First-principles data

cubic CMn3Zn in Pm-3m, cubic by DFT-r2SCAN => imaginary part of the interband dielectric function at 0.5 eV 12, imaginary part of the interband dielectric function at 0.75 eV 19, imaginary part of the interband dielectric function at 1 eV 20, imaginary part of the interband dielectric function at 1.25 eV 18, imaginary part of the interband dielectric function at 1.5 eV 17, imaginary part of the interband dielectric function at 2 eV 16
ScRh8 in I4/mmm by DFT-r2SCAN => imaginary part of the interband dielectric function at 0.5 eV 215, imaginary part of the interband dielectric function at 0.75 eV 115, imaginary part of the interband dielectric function at 1 eV 74, imaginary part of the interband dielectric function at 1.25 eV 57, imaginary part of the interband dielectric function at 1.5 eV 45, imaginary part of the interband dielectric function at 2 eV 26
monoclinic AuCa3Zn in C2/m, monoclinic by DFT-r2SCAN => imaginary part of the interband dielectric function at 3 eV 2.7, imaginary part of the interband dielectric function at 5 eV 3.6
orthorhombic Ir2MgZr2 in Immm, orthorhombic by DFT-r2SCAN => imaginary part of the interband dielectric function at 0.5 eV 46, imaginary part of the interband dielectric function at 0.75 eV 29, imaginary part of the interband dielectric function at 1 eV 24, imaginary part of the interband dielectric function at 1.25 eV 29, imaginary part of the interband dielectric function at 1.5 eV 24, imaginary part of the interband dielectric function at 2 eV 14